Cu2SnY (#225) by PET-MAD-S 1.6 (machine-learned potential) -> elastic constant C44 34.98 GPa, Poisson's ratio (Hill average) 0.330, longitudinal speed of sound in a polycrystal 3.985 km/s, transverse speed of sound in a polycrystal 2.009 km/s, elastic Debye temperature 256.0 K
Al3Nb4 (#191) by PET-MAD-S 1.6 (machine-learned potential) -> elastic constant C44 106.5 GPa, Poisson's ratio (Hill average) 0.216, longitudinal speed of sound in a polycrystal 6.716 km/s, transverse speed of sound in a polycrystal 4.042 km/s, elastic Debye temperature 520.4 K
AuNb2 (#140) by PET-OMat-S (machine-learned potential) -> elastic constant C44 52.86 GPa, Poisson's ratio (Hill average) 0.379, longitudinal speed of sound in a polycrystal 4.532 km/s, transverse speed of sound in a polycrystal 2.004 km/s, elastic Debye temperature 254.0 K
Na2P2Th (#164) by PET-OMat-S+D3(BJ) (machine-learned potential) -> elastic constant C44 30.90 GPa, Poisson's ratio (Hill average) 0.255, longitudinal speed of sound in a polycrystal 4.515 km/s, transverse speed of sound in a polycrystal 2.590 km/s, elastic Debye temperature 298.2 K
Al2KNbO6 (#146) by MACE-MPA-0 (machine-learned potential) -> elastic constant C44 39.10 GPa, Poisson's ratio (Hill average) 0.306, longitudinal speed of sound in a polycrystal 6.641 km/s, transverse speed of sound in a polycrystal 3.509 km/s, elastic Debye temperature 525.4 K
CuPtZr4 (#97) by MACE-MPA-0 (machine-learned potential) -> elastic constant C44 29.17 GPa, Poisson's ratio (Hill average) 0.413, longitudinal speed of sound in a polycrystal 4.165 km/s, transverse speed of sound in a polycrystal 1.604 km/s, elastic Debye temperature 199.3 K
AlInLa (#194) by optPBE-vdW -> elastic constant C44 53.60 GPa, Poisson's ratio (Hill average) 0.215, longitudinal speed of sound in a polycrystal 4.341 km/s, transverse speed of sound in a polycrystal 2.616 km/s, elastic Debye temperature 288.6 K
AlGaIn2Sb4 (#82) by PET-OMat-S+D3(BJ) (machine-learned potential) -> elastic constant C44 29.80 GPa, highest zone-centre vibration of the computed cell 308.1 cm⁻¹, Poisson's ratio (Hill average) 0.291, Vickers hardness (empirical estimate) 3.386 GPa, longitudinal speed of sound in a polycrystal 3.785 km/s, transverse speed of sound in a polycrystal 2.056 km/s